Simulation summary

Compound & Space group & Case & Method & Maximum long-time d-shell magnetic moment in the paramagnetic phase [μ_B] & max. d-shell μ$_{inst}$ [μ_B] & Quasiparticle mass renormalisation \\
\hline
tetragonal Hf$_4$MnFe$_3$ & P4/mmm, tetragonal & under 2 GPa pressure & PBEsol+DMFT & 0.582 & 1.929 & 1.474 \\
tetragonal ordered Cr$_4$In$_{0.5}$Ga$_{0.5}$ & P4/m, tetragonal & shear strain of +1.5% between the [110] and [001] directions & PBEsol+DMFT & 0.227 & 2.017 & 1.338 \\
trigonal Ta$_3$CrAl$_2$C$_2$ & P3m1, trigonal & - & PBEsol+DMFT & 0.382 & 1.989 & 1.163 \\
orthorhombic RuNi$_4$ & Immm, orthorhombic & - & PBEsol+DMFT & 0.243 & 1.570 & 1.767 \\